DFT (r2SCAN) run on MgO6Sr2Te (C2/m) finished: binding energy of a hydrogen-like donor = 45.15 meV, orbital radius of a hydrogen-like donor = 11.1 Å, static permittivity that screens a point charge = 14.3
DFT (r2SCAN) run on Ge2LiN3 (Cc) finished: binding energy of a hydrogen-like donor = 50.96 meV, orbital radius of a hydrogen-like donor = 15.5 Å, static permittivity that screens a point charge = 9.1
DFT (r2SCAN) run on O4SnZr (P2/c) finished: binding energy of a hydrogen-like donor = 58.12 meV, orbital radius of a hydrogen-like donor = 6.7 Å, static permittivity that screens a point charge = 18.1